Computed values

We ran DFT-r2SCAN on hexagonal Y2O2S (P-3m1) and found that its net magnetic moment is 0.00 μB per atom.